At the PBEsol on r2SCAN+rVV10 geometries level, a free-standing (101) slab of tetragonal (P42/nmc) ZrO<sub>2</sub> with 6 cation layers (indexed on a 3.6 × 3.6 × 5.2 Å cell, with 2 H2O taken up on each face, doped with 2 Gd for Zr and 1 O vacancy per 45 Å² cell, dopants in the second cation layer) (remark: the same calculation in r2SCAN+rVV10 missed its lab check; includes a lasting rearrangement of the host) shows a segregation energy from the film's middle (negative if favorable) of -0.292 eV per Gd.